DFT results

The band of the symmetric C-H stretch of CH3 bonded to O (one mode per cell) at the reacting site after the step O-HfCl3* + MeOH → O-HfCl2(OMe)* + HCl (earlier: HfCl4 binds at O-H and loses Cl as HCl) on α-cristobalite SiO2(101) with a single-silanol density of 4.9 nm⁻² (1.6 nm² per periodic cell) was studied in PBEsol (remark: such values missed their lab check in r2SCAN+rVV10; the product may have lower forms), where its harmonic wavenumber equals 2926 cm⁻¹.
The band of the bend of OH bonded to two Hf (the 4th highest in wavenumber of 4 such; one mode per cell) at the reacting site after the step O-H* + SiCl4 → O-SiCl3* + HCl on hydroxylated (-111) face of monoclinic-phase HfO2 with singly coordinated OH at 2.3 nm⁻² and bridging OH at 2.3 nm⁻² (1.3 nm² per periodic cell) was studied in PBEsol (remark: such values missed their lab check in r2SCAN+rVV10; the product may have lower forms), where its harmonic wavenumber equals 801 cm⁻¹.
Within rev-vdW-DF2, the band of the O-H stretch of OH bonded to Ga and In (one mode per cell) at the reacting site before the step O-H* + MoO2Cl2 → O-MoO2Cl* + HCl on a-InGaZnO4 (6.9 OH/nm²) (1.2 nm² per periodic cell) (remark: such values missed their lab check in r2SCAN+rVV10; one small patch, and a learned potential made the glass) is found to have a harmonic wavenumber of 3644 cm⁻¹.
The band of the antisymmetric N-H stretch of weakly hydrogen-bonded NH2 bonded to Hf and Si (one mode per cell) at the reacting site after the step N-H* + HfBr4 → N-HfBr3* + HBr on β-Si3N4(0001) with 6.0 NH2 and 6.0 NH per nm² (1.5 nm² cell) was studied in rev-vdW-DF2 (remark: such values missed their lab check in r2SCAN+rVV10; the product may have lower forms), where its harmonic wavenumber equals 3413 cm⁻¹.
The vacancy-magnesium pair (V_C–Mg_Si) in 4H-silicon carbide (#186) (4H polytype, charge -2, Cs symmetry, local vibrational mode: the 3rd highest of 3, mostly of atoms other than the defect's Mg, in a phonon gap) was studied in RPBE at r²SCAN's lattice (remark: its lab check passed, but had no case like this), where its harmonic wavenumber equals 668 cm⁻¹.